Calculated properties

PET-OMat-S (machine-learned potential) gives a neutral germanium interstitial in ordered Ge$_{0.125}$Si$_{0.875}$ in No. 1 (silicon-rich, 32 atoms/cell) a formation energy of 3.7 eV.
LDA predicts that a neutral platinum-on-sulfur antisite defect (site 5 of 8) in PtTiNb$_{2}$S$_{8}$ in No. 156 (36-atom simulation cell, with respect to the elemental phases) (remark: doubtful: it includes the strain energy of another functional's geometry) has a formation energy of 2.9 eV.
PET-MAD-S 1.6 (machine-learned potential) gives a neutral Te vacancy in Zr3SSe4Te in P3m1 (36-atom cell, from the pure elements) (remark: doubtful: it includes the strain energy of another functional's geometry) a formation energy of 2.5 eV.
PBEsol gives a neutral iridium-on-lanthanum antisite defect in La$_{2}$Ir$_{4}$GaAs$_{3}$ in No. 115 (30-atom simulation cell, with respect to the elemental phases) a formation energy of 5.3 eV.
r2SCAN predicts that a neutral zirconium-on-hafnium antisite defect in HfZrAuAg in No. 99 (32-atom simulation cell, with respect to the elemental phases) has a formation energy of 0.0 eV.
r2SCAN predicts that a neutral missing magnesium atom in Mg$_{2}$YPd$_{4}$Sn in No. 166 (32-atom simulation cell, with respect to the elemental phases) has a formation energy of 1.7 eV.
HSE06 gives a neutral silicon-on-gallium antisite defect (4-fold site) in BaGa$_{3}$Si in No. 107 (45-atom simulation cell, with respect to the elemental phases) (remark: doubtful: it includes the strain energy of another functional's geometry) a formation energy of 0.7 eV.
r2SCAN predicts that a neutral Br vacancy (site 1 of 3) in NbTeBr3 in P2/c (40-atom cell, from the pure elements) (remark: doubtful: it includes the strain energy of another functional's geometry) has a formation energy of 2.5 eV.
HSE06 gives a neutral Hf vacancy (next to 6 C) in Hf6ZrC3N4 in C2/m (42-atom cell, from the pure elements) (remark: doubtful: it includes the strain energy of another functional's geometry) a formation energy of 8.9 eV.
PBEsol predicts that a neutral La vacancy in KLaSiSe4 in P21 (28-atom cell, from the pure elements) (remark: doubtful) has a formation energy of 7.5 eV.
MACE-MPA-0 (machine-learned potential) gives a neutral missing palladium atom (site 4 of 4) in ZrPd$_{9}$Sb$_{2}$ in No. 123 (24-atom simulation cell, with respect to the elemental phases) a formation energy of 1.4 eV.
PET-OMat-S (machine-learned potential) predicts that a neutral nitrogen interstitial defect in HfTa$_{4}$Nb$_{2}$C$_{7}$ in No. 12 (28-atom simulation cell, with respect to the elemental phases) has a formation energy of 3.7 eV.
PBEsol gives a neutral missing manganese atom in HfNbMnCo in No. 216 (32-atom simulation cell, with respect to the elemental phases) a formation energy of 1.1 eV.
PET-OMat-S+D3(BJ) (machine-learned potential) predicts that a neutral missing sulfur atom (site 1 of 2) in ordered Hg$_{0.2}$Zn$_{0.8}$S$_{0.4}$Te$_{0.6}$ in No. 160 (40-atom simulation cell, with respect to the elemental phases) has a formation energy of 3.4 eV.
BEEF-vdW gives a neutral Mg vacancy (next to 10 Mg and 2 Y) in Mg14YMn in P-6m2 (32-atom cell, from the pure elements) (remark: doubtful: it includes the strain energy of another functional's geometry) a formation energy of 0.8 eV.
PET-OMat-S (machine-learned potential) gives a neutral Bi-on-Ag antisite (4-fold site) in Ba2YAg3Bi4 in P-4m2 (30-atom cell, from the pure elements) a formation energy of 0.3 eV.
r2SCAN-L predicts that a neutral Ge vacancy (10-fold site) in Ta10Ge5Si in F222 (32-atom cell, from the pure elements) (remark: doubtful: it includes the strain energy of another functional's geometry) has a formation energy of 3.4 eV.
MACE-MPA-0 (machine-learned potential) predicts that a neutral missing antimony atom (site 3 of 3) in In$_{6}$P$_{2}$AsSb$_{3}$ in No. 25 (24-atom simulation cell, with respect to the elemental phases) has a formation energy of 1.6 eV.
HSE06 gives a neutral missing palladium atom in MgPdCuO$_{4}$ in No. 74 (28-atom simulation cell, with respect to the elemental phases) (remark: doubtful: it includes the strain energy of another functional's geometry) a formation energy of 6.5 eV.
r2SCAN gives a neutral missing cesium atom in caesium magnesium bromide in No. 194 (30-atom simulation cell, with respect to the elemental phases) a formation energy of 5.6 eV.
r2SCAN predicts that a neutral Ge-on-P antisite in a sheet of GeP (48-atom cell, P-rich) (remark: doubtful: a missing or small moment may come from starting with too little spin, or none) has a formation energy of 1.4 eV.
HSE06+D3(BJ) predicts that a neutral tin-on-cadmium antisite defect in Cd$_{2}$SnBr$_{6}$ in No. 12 (36-atom simulation cell, with respect to the elemental phases) (remark: doubtful: it includes the strain energy of another functional's geometry) has a formation energy of 0.6 eV.
r2SCAN+D3(BJ) predicts that a neutral hafnium-on-titanium antisite defect in HfWTi$_{2}$O$_{8}$ in No. 5 (36-atom simulation cell, with respect to the elemental phases) has a formation energy of -1.1 eV.
PBEsol gives a neutral missing oxygen atom (next to 2 Ni and 1 Te) in NiTeO$_{4}$ in No. 2 (36-atom simulation cell, with respect to the elemental phases) (remark: doubtful: it relaxed to a cell whose proportions differ from the given one's by over 8%) a formation energy of 1.4 eV.